Relaxed structures from a DFT study of the aqueous cleavage of the Si-Si bond of Si(OH)3-SiH2BH3⁻ (a cluster model of boron-doped silicon) by OH⁻; 3 further explicit waters

They can include metastable forms and fragments. Learned potentials proposed many of the starting structures.

The reactants' complex (1 B, 15 H, 7 O and 2 Si atoms, charge -2, singlet), relaxed in B3LYP-D4 in a continuum of water:
25
pbc="F F F"
B -1.518 -0.677 -2.21
Si -1.461 -1.585 -0.395
Si 0.348 -0.95 0.97
O 0.371 0.632 1.264
O 1.773 -1.471 0.244
O 0.382 -1.725 2.464
O 1.639 2.104 -0.514
O 1.831 -0.066 -2.194
O 1.034 1.58 3.629
O -1.754 1.959 0.336
H -2.566 -0.96 -2.803
H -0.559 -1.075 -2.888
H -1.437 0.55 -2.07
H -2.691 -1.355 0.448
H -1.407 -3.091 -0.464
H 1.158 1.563 0.19
H 1.91 -1.08 -0.649
H 0.336 -2.693 2.442
H 0.993 2.768 -0.797
H 0.915 -0.282 -2.46
H 1.757 0.788 -1.701
H 0.967 0.837 4.245
H 0.784 1.19 2.735
H -0.976 1.469 0.731
H -1.829 1.57 -0.552

The products' complex (1 B, 15 H, 7 O and 2 Si atoms, charge -2, singlet), relaxed in B3LYP-D4 in a continuum of water:
25
pbc="F F F"
B -0.268 -0.767 -1.808
Si -0.702 -1.864 -3.436
Si 1.369 1.627 1.146
O -0.095 1.745 1.75
O 1.435 1.803 -0.504
O 2.123 0.209 1.57
O 2.42 2.831 1.602
O 0.293 -1.866 1.305
O -2.079 1.553 -0.026
O -1.233 -0.266 2.942
H 0.827 -1.115 -1.362
H -1.149 -0.952 -0.961
H -0.241 0.427 -2.126
H 0.281 -1.756 -4.57
H -2.016 -1.551 -4.098
H 0.016 -1.619 0.401
H 0.897 1.167 -1.019
H 1.551 -0.594 1.51
H 2.467 3.016 2.551
H -0.344 -1.402 1.902
H -1.747 0.834 -0.593
H -1.344 1.667 0.644
H -0.786 -3.348 -3.202
H -0.772 0.541 2.532
H -0.902 -0.318 3.85

An intermediate (1 B, 15 H, 7 O and 2 Si atoms, charge -2, singlet), relaxed in B3LYP-D4 in a continuum of water:
25
pbc="F F F"
B -1.953 1.259 -0.198
Si -0.733 0.221 -1.458
Si 1.169 -0.844 -0.536
O 2.253 -1.797 -1.452
O 0.21 -2.301 -0.141
O 2.216 0.662 -0.817
O -0.549 0.144 2.669
O 1.304 2.758 0.637
O -2.351 -2.228 0.691
O 1.587 -0.691 1.126
H -2.908 1.721 -0.835
H -1.339 2.191 0.338
H -2.401 0.521 0.694
H -0.207 1.11 -2.561
H -1.497 -0.818 -2.242
H 3.006 -1.274 -1.764
H 0.7 -2.958 0.377
H 2.142 0.986 -1.727
H -1.178 0.44 1.986
H 0.343 2.607 0.598
H 1.674 2.004 0.104
H -1.399 -2.273 0.399
H -2.536 -1.273 0.694
H 0.218 -0.188 2.145
H 2.227 0.021 1.274

An intermediate (1 B, 15 H, 7 O and 2 Si atoms, charge -2, singlet), relaxed in B3LYP-D4 in a continuum of water:
25
pbc="F F F"
B -0.253 -2.049 -1.429
Si 0.809 -1.914 0.35
Si -2.025 0.774 0.837
O -3.393 1.527 1.34
O -2.475 0.172 -0.617
O -1.577 -0.369 1.911
O 0.563 1.548 -1.803
O -0.803 1.861 0.645
O 1.449 1.057 1.847
O 2.998 1.02 -0.562
H -1.376 -2.519 -1.176
H 0.271 -2.728 -2.328
H -0.441 -0.909 -1.909
H 2.266 -1.593 -0.055
H 1.086 -3.366 0.763
H -3.348 2.06 2.148
H -1.825 -0.417 -1.063
H -0.714 -0.86 1.627
H 0.297 0.624 -1.981
H 0.037 1.662 1.151
H 0.042 1.775 -1.002
H 1.209 0.099 1.681
H 2.108 1.229 1.139
H 2.914 0.053 -0.453
H 2.18 1.261 -1.062
